Simulation summary

At the r2SCAN level, Al₄NP₂Sb (space group Pm) shows an energy of formation of -0.5 eV/atom.
At the LDA level, Mg₂BeCd₂HgTe₆ (space group Pm) (remark: doubtful: it includes the strain energy of another functional's geometry) shows an energy of formation of -0.4 eV/atom.
At the vdW-DF-cx level, BaPbI (space group R3̄m) shows an energy of formation of -1.4 eV/atom.
According to PET-OMat-S (machine-learned potential), Cu₂Ag (space group C2/m) has an energy of formation of 0.1 eV/atom.
At the HSE06 level, SrCaLa₂Ag₂S₆ (space group Pm) shows an energy of formation of -1.8 eV/atom.
At the revTPSS level, InNbO₄ (space group P2/c) (remark: doubtful: it includes the strain energy of another functional's geometry) shows an energy of formation of -2.1 eV/atom.
At the PBE+U level, EuReNO₂ (space group I4/mcm) shows an energy of formation of -1.9 eV/atom.
At the r2SCAN level, IrHgS₄ (space group P2/m) shows an energy of formation of -0.3 eV/atom.
According to optPBE-vdW, Pt₂NiAuAl₆ (space group P3m1) has an energy of formation of -0.7 eV/atom.
At the PBEsol level, HfPt₈ (space group I4/mmm) shows an energy of formation of -0.5 eV/atom.
According to r2SCAN+rVV10, CuSnBi (space group R3̄m) (remark: doubtful: it includes the strain energy of another functional's geometry) has an energy of formation of 0.1 eV/atom.
At the WC level, Cd₃HgZn₄S₈ (space group R3m) (remark: doubtful: it includes the strain energy of another functional's geometry) shows an energy of formation of -0.6 eV/atom.
According to PBEsol, Ca₃In₄Al₂ (space group C2/m) has an energy of formation of -0.4 eV/atom.
According to r2SCAN, VMoPd₁₀ (space group C2/m) has an energy of formation of -0.2 eV/atom.
At the MACE-MPA-0 (machine-learned potential) level, Ga7NP6 (space group R3m) shows an energy of formation of -0.3 eV/atom.
At the r2SCAN level, RuNiPtIn (space group F4̄3m) (remark: doubtful) shows an energy of formation of 0.0 eV/atom.
At the HSE06 level, FrCu₃S₂ (space group P3̄m1) shows an energy of formation of -0.7 eV/atom.
At the r2SCAN+D3(BJ) level, VSn₃Se₈ (space group P3̄m1) shows an energy of formation of -0.5 eV/atom.
At the PET-OMAD-S (machine-learned potential) level, MgZnInAl₂ (space group I4mm) shows an energy of formation of 0.0 eV/atom.
At the HSE06 level, Na₂CdGeSe₂Te₂ (space group Fmm2) (remark: doubtful: it includes the strain energy of another functional's geometry) shows an energy of formation of -0.7 eV/atom.
At the HSE06 level, InSn (space group P6̄m2) (remark: doubtful: it includes the strain energy of another functional's geometry) shows an energy of formation of 0.1 eV/atom.
According to MACE-MPA-0 (machine-learned potential), Th4N2Sb2SO (space group C222) has an energy of formation of -1.7 eV/atom.
According to r2SCAN, InPSTe2 (space group Imm2) (remark: doubtful: it includes the strain energy of another functional's geometry) has an energy of formation of 0.1 eV/atom.
According to r2SCAN, TlTiSe₂ (space group C2/c) has an energy of formation of -1.0 eV/atom.